DFT results

| formula | case | theory | remark | a_iso (27Al, atom with the most spin, q = 0) [MHz] |
|---|---|---|---|---|
| H_i near the a-Al2O3/a-SiO2 interface | depth of 1.5 Å in amorphous Al2O3 from interface 1, 1 O neighbor(s) in charge state +1, 2 Al neighbor(s) in charge state -1 | HSE | one site in one model; the H stays a proton, with its electrons on the stack's own atoms; this method missed its lab check | 1107.0 |